Within DFT (PBEsol), tetragonal RuCo$_2$Si$_2$ [I4/mmm] (-1% equibiaxial strain in (001)) is found to have a lowest optical phonon at the zone centre (negative if imaginary) of 46.78 cm⁻¹. cubic GaAl$_3$Te$_4$ [Pm-3m] was studied in HSE06 hybrid DFT, where its formation energy equals -0.26 eV per atom. Within BEEF-vdW, tetragonal InCuNi$_2$ [I-4m2] is found to have a resistivity times mean free path, ρλ (in the basal plane) of 9.731 10⁻¹⁶ Ω m² and a resistivity times mean free path, ρλ (along c) of 7.351 10⁻¹⁶ Ω m². monoclinic In$_2$SbGaAlAs$_5$ [Cm] was studied in DFT-LDA, where its volume equals 25.9 Å³ per atom. Within DFT-LDA, tetragonal PdPtHf$_4$ [P4/mmm] is found to have a density of states within about 0.2 eV of the Fermi level of 0.586 states/eV per atom. monoclinic Sn$_2$Ge$_2$S$_3$Te [Pm] was studied in r2SCAN+rVV10, where its mean distance from S to its 3 nearest neighbours equals 2.542 Å. Within r2SCAN meta-GGA, BeHgZn2Te4 [#82] is found to have a calculated smallest direct gap of 1.506 eV. monoclinic AlGa$_3$PN$_3$ [Pm] (uniaxial strain ε = +0.8% along [100]) was studied in DFT (PBEsol) (remark: without LO-TO splitting), where its highest zone-center phonon frequency equals 617 cm⁻¹. Within HSE06 hybrid DFT, cubic Lu$_3$MgO [Pm-3m] is found to have a formation energy of -1.14 eV per atom. cubic InBa$_2$PO$_6$ [Fm-3m] (+2.25% equibiaxial strain in (001)) was studied in PET-OMat-S (machine-learned potential), where its energy relative to the unstrained cell equals 8.986 meV/atom and its mean in-plane stress, positive in tension equals 4.744 GPa. Within DFT (PBEsol), cubic Fe$_7$Co [Fm-3m] (remark: doubtful) is found to have a formation energy of 0.06 eV per atom. monoclinic GaNaRb$_2$I$_4$ [P2/m] (at a pressure of 2 GPa) was studied in mBEEF, where its volume equals 38.8 Å³ per atom.